When Zn$_{2}$OS in I$\bar{4}$2d, #122 is calculated with r2SCAN, the hole effective mass m$_{h}$* harmonically averaged over directions is 0.549 mₑ.

We ran r2SCAN on Mg2CdZnS4 in P3m1 and found that its hole effective mass m$_{h}$* harmonically averaged over directions is 0.689 mₑ.

When K2SnCl4I2 in I4/mmm is calculated with r2SCAN, the hole effective mass m$_{h}$* harmonically averaged over directions is 1.189 mₑ and the median of the optical transition energies is 8.147 eV.

When ordered SnSe$_{1.25}$S$_{0.75}$ in Pm, #6 is calculated with optB86b-vdW, the hole effective mass m$_{h}$* harmonically averaged over directions is 0.586 mₑ.

We ran r2SCAN on R-niobium(V) oxide in C2/m, #12 (+1.5% biaxial strain in the (100) plane, other dimensions held) and found that its hole effective mass m$_{h}$* harmonically averaged over directions is 2.000 mₑ.

When MnN$_{2}$S$_{2}$ in P$\bar{3}$m1, #164 is calculated with TASK, the hole effective mass m$_{h}$* harmonically averaged over directions is 0.857 mₑ and the largest on-site spin moment is 3.505 μ_B.

When MnCaTeSO$_{8}$ in P3m1, #156 (on the lattice of CaMgTeSO8) is calculated with PBEsol (remark: doubtful), the hole effective mass m$_{h}$* harmonically averaged over directions is 3.799 mₑ.

When C$_{6}$H$_{11}$NO$_{2}$ in P$\bar{1}$, #2 (+1.5% uniaxial strain along [010], other dimensions held) is calculated with r2SCAN+D3(BJ) (remark: doubtful: a label or description may not fit the structure that was computed), the hole effective mass m$_{h}$* harmonically averaged over directions is 4.434 mₑ and the applied uniaxial stress (σ > 0 for tension) is 0.305 GPa.

When Si3GeO8 in I-42m is calculated with rev-vdW-DF2, the hole effective mass m$_{h}$* harmonically averaged over directions is 2.635 mₑ.

When C4H12F4O2Se2Sn2 in P-1 (+2.4% uniaxial strain along [100], other dimensions held) is calculated with r2SCAN+D3(BJ)-ATM, the hole effective mass m$_{h}$* harmonically averaged over directions is 2.354 mₑ.

When Li2MgSnTe4 in I-4 is calculated with TASK, the hole effective mass m$_{h}$* harmonically averaged over directions is 0.569 mₑ.

We ran PBEsol on ordered Ta$_{0.5}$Nb$_{0.5}$N in Imm2, #44 (-2% biaxial strain in the (001) plane) (remark: doubtful: the gap is so narrow that the bands may be inverted) and found that its hole effective mass m$_{h}$* harmonically averaged over directions is 0.757 mₑ.

When BeCd$_{5}$S$_{3}$Te$_{3}$ in Cm, #8 is calculated with AM05+U, the hole effective mass m$_{h}$* harmonically averaged over directions is 0.260 mₑ.

We ran TASK on the hafnium platinum nickel silicide Hf$_{3}$Pt$_{2}$NiSi$_{3}$ in P3m1, #156 and found that its hole effective mass m$_{h}$* harmonically averaged over directions is 0.555 mₑ.

We ran rev-vdW-DF2 on BiInS3 in Cmc21 (remark: doubtful) and found that its hole effective mass m$_{h}$* harmonically averaged over directions is 0.767 mₑ.

We ran mBJ on the rubidium gallium telluride RbGaTe$_{2}$ in Ama2, #40 (remark: doubtful) and found that its hole effective mass m$_{h}$* harmonically averaged over directions is 1.046 mₑ.

We ran r2SCAN+D3(BJ) on C$_{3}$H$_{12}$AlN in R3m, #160 (+2.4% biaxial strain in the (11-20) plane) (remark: doubtful) and found that its hole effective mass m$_{h}$* harmonically averaged over directions is 3.364 mₑ.

We ran PBEsol+D3(BJ) on C$_{6}$H$_{2}$B$_{2}$Cl$_{2}$O$_{4}$ in P$\bar{1}$, #2 (at 2 GPa) (remark: doubtful) and found that its hole effective mass m$_{h}$* harmonically averaged over directions is 1.642 mₑ.

We ran r2SCAN+rVV10 on C18H12F4 in P-1 (remark: doubtful) and found that its hole effective mass m$_{h}$* harmonically averaged over directions is 0.546 mₑ.

When hexagonal yttria in P$\bar{3}$m1, #164 (-2.4% uniaxial strain along [1-100]) is calculated with TM, the hole effective mass m$_{h}$* harmonically averaged over directions is 0.906 mₑ.

We ran PBEsol on the barium gallium indium oxide BaGa$_{2}$In$_{2}$O$_{7}$ in R32, #155 (remark: doubtful) and found that its hole effective mass m$_{h}$* harmonically averaged over directions is 6.261 mₑ.

We ran PBEsol on the magnesium tin oxide Mg$_{6}$SnO$_{8}$ in Fm$\bar{3}$m, #225 (+1.5% biaxial strain in the (001) plane) (remark: doubtful) and found that its hole effective mass m$_{h}$* harmonically averaged over directions is 1.520 mₑ.

When IrAsTe in Pca2$_{1}$, #29 (-0.75% uniaxial strain along [010]) is calculated with PBEsol, the hole effective mass m$_{h}$* harmonically averaged over directions is 0.331 mₑ, the median of the optical transition energies is 3.368 eV, the strain-induced change in total energy is 1.025 meV/atom and the applied uniaxial stress (σ > 0 for tension) is -2.209 GPa.

We ran PBEsol on C$_{4}$H$_{10}$ in P2$_{1}$/c, #14 (at 2 GPa) and found that its hole effective mass m$_{h}$* harmonically averaged over directions is 4.129 mₑ.